First-principles data

Task: estimate the optB88-vdW//r2SCAN+rVV10 result for the reaction Hf(NMe2)4 → HfC8H24N4(H)* (in which the surface's O-H bond parts, with what it took from the surface in brackets; Hf(NMe2)4 = tetrakis(dimethylamido)hafnium) at a full inhibitor layer of hexanethiol (bound by HexSH + OH* → C6H13S* + H2O; 4.2 per nm²) on OH-terminated amorphous HfO2 (6.7 OH nm⁻²) (lateral cell area: 1.19 nm²) (remark: not checked against measurements; one patch of a glass that a learned potential made).
Answer: TS energy relative to separated reactants 0.88 eV, transition-state energy relative to the adsorbed state 1.90 eV and change in transition-state energy on inhibition, inhibited minus uninhibited, most favourable site on each surface 3.16 eV

Q: What does optB88-vdW//r2SCAN+rVV10 give for the reaction O-H* + HfCp(NMe2)3 → O-Hf(C5H5)(NMe2)2* + HNMe2 (HfCp(NMe2)3 = (cyclopentadienyl)tris(dimethylamido)hafnium) on hydroxylated ZrO2(-111) in the monoclinic phase, with 4.5 bridging OH/nm² (lateral cell area: 1.33 nm²) (remark: r2SCAN+rVV10 missed its lab check on barriers)?
A: The TS energy relative to separated reactants is -1.20 eV.